Simulation summary

orthorhombic Al6 As1 P1 Sb4 [C222] by PBE -> mean separation ⟨d⟩ between arsenic and its 4 closest neighbors 2.549 angstrom
orthorhombic Hf1 N1 Zr1 [Pmn2$_1$] by PBE -> length of lattice vector a 3.283 angstrom, unit cell dimension b 5.397 angstrom, length of lattice vector c 5.380 angstrom
orthorhombic Ge1 Hf1 O8 Sn2 [Cmm2], neutral hydrogen in an interstitial position (H$_\text{i}$), 24-atom host supercell, chemical potentials taken from the elemental phases by SevenNet-0 (machine-learned potential) -> formation energy 0.54 eV
cubic Cs1 Na1 Se1 [F$\bar{4}$3m] by r2SCAN+D3(BJ) -> max. Γ phonon freq. (computed cell) 122.3 cm⁻¹